r2SCAN+U+rVV10 predicts that Cr2O5 in Cmcm, orthorhombic has an electron effective mass along the a axis of 4.5 m_0 and an electron effective mass along c of 36 m_0.

r2SCAN predicts that MoO3 in Cmcm has an electron effective mass along c of 0.28 m_0, an effective electron mass in the b direction of 1.3 m_0 and an electron effective mass along the a axis of 1.3 m_0.

r2SCAN gives Sm3CoAlS7 in P63, hexagonal an electron effective mass along c of 3.4 m_0.

r2SCAN+U gives cotunnite-type MnF2 an electron effective mass along the a axis of 0.47 m_0, an effective electron mass in the b direction of 0.48 m_0 and an electron effective mass along c of 0.49 m_0.

r2SCAN predicts that Mg2PBr in R-3m, rhombohedral has an effective mass of electrons in the (001) plane of 0.36 m_0 and an electron effective mass along c of 0.31 m_0.

r2SCAN+U predicts that NaCeTiO4 in P4/nmm, tetragonal has an effective mass of electrons in the (001) plane of 0.67 m_0.

r2SCAN+rVV10 predicts that Ra2Po3 in P-1, triclinic has an electron effective mass along an axis tilted 4 degrees from [11−1] of 0.064 m_0, an electron effective mass along an axis tilted 18 degrees from [111] of 0.57 m_0 and a [1−10]-direction electron mass of 1.9 m_0.

r2SCAN+rVV10 gives RbMnAuTe2 in Cmme, orthorhombic an electron effective mass along the a axis of 0.59 m_0, an effective electron mass in the b direction of 0.75 m_0 and an electron effective mass along c of 0.76 m_0.